Calculated properties

When the aqueous reaction Si(NH2)(OH)2-NH2 + HF2⁻ (Si–N scission, SiN_x cluster model) (3 additional explicit H₂O, etchant at 1 mol L⁻¹, associative reaction path) is calculated with LC-ωPBE-D3(BJ)/SMD//B3LYP-D4 (remark: this method missed its lab check), the relative Gibbs energy of the pre-reactive complex (25 °C, separated reactants as zero) is 3.9 kJ/mol, the Gibbs energy of activation Δ‡G for TS1 measured from the isolated reactants (formation of the Si-F bond, 25 °C) is 41.3 kJ/mol, the free energy of intermediate 1 (adduct) at 25 °C with respect to the separated reactants is -24.7 kJ/mol, the Gibbs free energy of the second intermediate (adduct) relative to the separated reactants at 25 °C is -32.7 kJ/mol, the Gibbs energy of the Si–N cleavage transition state (TS2) at 25 °C measured from the reactants at infinite separation is -10.1 kJ/mol and the Gibbs energy ΔG of the post-reactive complex relative to the reactants at infinite separation (25 °C) is -54.6 kJ/mol.
When the ligand transfer F* + SiCl4 → Cl* + SiFCl3, which hands Cl to a top Ga atom (originally bonded to 3 F and 2 O) on fluorine-passivated β-Ga2O3(010) with 11.6 fluorine atoms per nm² (in-plane supercell area: 1.37 nm2) is calculated with ωB97M-V//r2SCAN+rVV10 (remark: not checked against measurements; the ligand ends on another atom; the surface is metastable, as it has a lower form), the ΔE_r from isolated reactants to desorbed products is -0.89 eV.
We ran r2SCAN+rVV10 on the reaction MoCl5 → MoCl4* + Cl* at a full inhibitor layer of isopropanol (bound by iPrOH → C3H7O* + ½ H2; 3.9 per nm²) on Mo (110), bare (1.54 nm² periodic slab model) (remark: not checked against measurements; other bonds change too; the inhibitors move aside, over an unknown barrier) and found that its saddle-point energy relative to the isolated reactants is -5.04 eV and its reaction energy from the separated reactants to the adsorbed products is -5.20 eV.
We ran transition-state theory on r2SCAN+rVV10 on the reaction Si-O + NH3 → Si-NH2 + H-O of one molecule with one Si-O bond in amorphous-phase Si4O5N2 (a single typical 1.61 Å bond between the attacked Si (bound to 3 O, 1 N) and the leaving O (bound to 2 Si, bond angle 149°)) (remark: not checked against measurements; a learned potential made the glass; no tunnelling or back reaction) and found that its log10 of the pre-exponential factor in s⁻¹ at 900 °C, including the zero-point contribution is 13.2.